Calculated properties

fourth intermediate in the aqueous oxidation of the Ga-As bond of GaCl2(H2O)-AsH2 (a cluster model of GaAs) by Br2, 3 further explicit waters, etchant at 1 mol/L, multistep oxidation; at this point: with the bond whole and a new group other than water on the metal after the oxidant has split; B3LYP-D4/C-PCM; length of the Ga–As bond to the leaving group: 2.560 angstrom; Ga–Br bond distance (new bond): 2.601 angstrom; angle between the newly bound group and the leaving group at the reaction center: 73 deg
second transition state of water attack on the GaAs model cluster Ga(OH)$_{2}$(H$_{2}$O)-AsH$_{2}$ in aqueous solution (Ga–As cleavage pathway), 2 further explicit waters, in pure water, hydrolysis; at this point: Ga-As breaks; B3LYP-D4/C-PCM; length of the Ga–As bond to the leaving group: 3.116 angstrom; modulus of the imaginary frequency ω$_{i}$: 31 1/cm
fourth transition state in the aqueous oxidation of the Ga-As bond of GaCl2(H2O)-AsH2 (a cluster model of GaAs) by Br2, 3 further explicit waters, etchant at 1 mol/L, multistep oxidation; at this point: Ga-Br forms and As-Br breaks; B3LYP-D4/C-PCM; length of the Ga–As bond to the leaving group: 2.498 angstrom; modulus of the imaginary frequency ω$_{i}$: 58 1/cm; length of the partially formed Ga-Br bond: 2.805 angstrom; angle between the forming bond and the leaving-group bond: 66 deg
third transition state in the aqueous oxidation of the Ga-As bond of Ga(OH)2(H2O)-AsH2 (a cluster model of GaAs) by H2O2, 4 further explicit waters, etchant at 1 mol/L, multistep oxidation; at this point: Ga-O forms and Ga-As breaks; B3LYP-D4/C-PCM; length of the Ga–As bond to the leaving group: 2.565 angstrom; modulus of the imaginary frequency ω$_{i}$: 82 1/cm; length of the partially formed Ga-O bond: 2.941 angstrom; angle between the forming bond and the leaving-group bond: 178 deg
the second transition state in the aqueous cleavage of the Ga-As bond of Ga(OH)2(H2O)-AsH2 (a cluster model of GaAs) by H3PO4, no further explicit waters, etchant at 1 mol/L, a path on which the metal first binds the new group; at this point: 3 H transfers; B3LYP-D4/C-PCM; length of the Ga–As bond to the leaving group: 2.428 angstrom; modulus of the imaginary frequency ω$_{i}$: 1070 1/cm
first transition state in the aqueous cleavage of the Ga-As bond of Ga(OH)2(H2O)-AsH2 (a cluster model of GaAs) by acid hydrolysis with H3O⁺, 3 further explicit waters, etchant at 1 mol/L, hydrolysis; at this point: H transfer; B3LYP-D4/C-PCM; length of the Ga–As bond to the leaving group: 2.425 angstrom; modulus of the imaginary frequency ω$_{i}$: 980 1/cm
intermediate of the aqueous Ga(OH)$_{2}$(H$_{2}$O)-AsH$_{2}$ + OH⁻ reaction (Ga–As cleavage, GaAs cluster model), 6 further explicit waters, etchant at 1 mol/L, hydrolysis; at this point: with the bond broken and no new group other than water on the metal; B3LYP-D4/C-PCM; length of the Ga–As bond to the leaving group: 4.149 angstrom
the second transition state in the aqueous cleavage of the Ga-As bond of Ga(OH)2(H2O)-AsH2 (a cluster model of GaAs) by acetic acid, 3 further explicit waters, etchant at 1 mol/L, a path on which the metal first binds the new group; at this point: Ga-O forms and H transfer; B3LYP-D4/C-PCM; length of the Ga–As bond to the leaving group: 2.479 angstrom; modulus of the imaginary frequency ω$_{i}$: 722 1/cm; length of the partially formed Ga-O bond: 2.982 angstrom; angle between the forming bond and the leaving-group bond: 71 deg